| crystal | system | method | remark | result |
|---|---|---|---|---|
| Cu2WS4/MoSTe heterobilayer | - | HSE06 with r²SCAN's spin-orbit shift | - | calculated bandgap of the bottom layer 1.490 eV; calculated bandgap of the top layer 2.485 eV |
| Pb in place of Ge or Si at the interface of Ge on Si(110) | 1.59×10¹⁴ per cm² | r²SCAN | - | site energy w.r.t. the main interface site (substitutional, bulk-like Si) 0.00 eV; E(Si site, 5th atomic layer of Si) − E(main interface site) 0.00 eV; site energy when replacing a host atom in the third silicon atomic layer, with the main interface site taken as zero 0.00 eV; ΔE (substituting for Si in Si atomic layer 2, relative to the main interface site) 0.03 eV; ΔE vs. main interface site (Si site, atomic layer 1 of Si) 0.03 eV; ΔE vs. main interface site (Ge site, atomic layer 1 of Ge) 0.01 eV |
| film of GdSi on GaN(10-10) | - | r²SCAN | - | interfacial energy 0.63 J/m2 |
| I-42d CuInTe2(110) deposited on F-43m AgI(110) | - | r²SCAN+rVV10 with dielectric-dependent hybrid r²SCAN band edges | not checked against measurements | valence band offset ΔEv (positive if lower in the substrate) 1.33 eV; conduction band offset ΔEc (positive if lower in the substrate) -0.85 eV |